Simulation summary

monoclinic BaSrZnAsSb [Pm] by DFT-PBEsol → shear sound speed (polycrystalline) 1.748 km/s, elastic Debye temperature θ_D 183.2 K
rhombohedral intermetallic CuAl4 [R-3m] by SevenNet-l3i5 (machine-learned potential) → VRH shear modulus G 27.71 GPa, aggregate Young's modulus Y (VRH) 75.50 GPa, C11 128.4 GPa, C12 73.66 GPa, C13 73.79 GPa, C33 122.2 GPa
RhCuAl4 [P4/mcc] by rev-vdW-DF2 → cell volume per atom 15.5 A^3/atom
Bi2Te3-type In2Te3 [R-3m] by DFT-r2SCAN → density of states N(E) averaged over approximately E_F ± 0.2 eV 0.231 states/eV per atom